First-principles data

| Formula | Space group | Method | RbKAgP–RbKAgAs mixing energy (P21/m endmembers as reference) [meV/atom] |
|---|---|---|---|
| Rb2K2Ag2AsP | Pm, no. 6 | PBEsol+D3 | 0.551 |